{"compound": "aqueous conversion of [Ni(NH2OH)(OH)(H2O)4]⁺ (octahedral, triplet, ligand bound by 1 amine N, protonated at O on N) to [Ni(NH2O)(H2O)5]⁺ (octahedral, triplet, ligand bound by 1 amine N)", "system": "balanced by liquid water; ligand, in any protonation state: hydroxylamine", "method": "ωB97M-V/SMD//B3LYP-D4 with no outer waters", "remark": "not checked against measurements", "standard Gibbs energy change at 25 °C [kJ/mol]": 28.2}
{"compound": "aqueous conversion of [Ce(C3H2O4)2(H2O)4]⁻ (square antiprismatic, doublet, ligand bound by 4 carboxyl O) to [Ce(C3H2O4)2(H2O)4]⁻ (capped octahedral, doublet, ligand bound by 3 carboxyl O)", "system": "ligand, in any protonation state: malonate", "method": "PBE0-D3(BJ)/SMD//B3LYP-D4 with no outer waters", "remark": "not checked against measurements", "standard Gibbs energy change at 25 °C [kJ/mol]": 9.8}
{"compound": "aqueous conversion of [Bi(C2O4)(OH)(H2O)3] (pentagonal pyramidal, singlet, ligand bound by 2 carboxyl O) to [Bi(C2O4)(OH)(H2O)2] (square pyramidal, singlet, ligand bound by 2 carboxyl O)", "system": "balanced by liquid water; ligand, in any protonation state: oxalate", "method": "LC-ωPBE-D3(BJ)/SMD//B3LYP-D4 with no outer waters", "remark": "not checked against measurements", "standard Gibbs energy change at 25 °C [kJ/mol]": -7.9}
{"compound": "aqueous conversion of [Ru(C2H3O2)(OH)3(H2O)2] (octahedral, triplet, ligand bound by 1 carboxyl O) to [Ru(C2H3O2)(OH)3(H2O)2] (octahedral, singlet, ligand bound by 1 carboxyl O)", "system": "ligand, in any protonation state: acetate", "method": "ωB97M-V/SMD//B3LYP-D4 with no outer waters", "remark": "not checked against measurements", "standard Gibbs energy change at 25 °C [kJ/mol]": 11.5}
{"compound": "the aqueous conversion of [Sc(C2H4NO2)(OH)(H2O)4]⁺ (pentagonal bipyramidal, singlet, ligand bound by 1 amine N and 1 carboxyl O) to [Sc(C2H4NO2)(OH)(H2O)3]⁺ (octahedral, singlet, ligand bound by 1 amine N and 1 carboxyl O)", "system": "balanced by liquid water; ligand, in any protonation state: glycinate", "method": "ωB97M-V/SMD//B3LYP-D4 with 12 explicit outer waters and a learned potential's vibrations", "remark": "not checked against measurements; unsure by about 10 kJ/mol", "standard Gibbs energy change at 25 °C [kJ/mol]": 1.0}
{"compound": "aqueous conversion of [Hf(C7H3NO4)(OH)2(H2O)2] (pentagonal bipyramidal, singlet, ligand bound by 2 carboxyl O and 1 ring N) to [Hf(C7H3NO4)(OH)2(H2O)] (octahedral, singlet, ligand bound by 2 carboxyl O and 1 ring N)", "system": "balanced by liquid water; ligand, in any protonation state: dipicolinate", "method": "PBE0-D3(BJ)/SMD//B3LYP-D4 with no outer waters", "remark": "not checked against measurements", "standard Gibbs energy change at 25 °C [kJ/mol]": 14.9}